First-principles data

Q: What does r2SCAN give for the (110) facet of Mg₈HfPd₄₀Sb₇ (space group I4/mmm)?
A: The surface energy is 1.40 J/m2.

Q: What does r²SCAN+rVV10 give for the (11-26) facet of CdGa₄Sb₄Te (space group R3m) (remark: may be polar)?
A: The surface energy is 0.75 J/m2.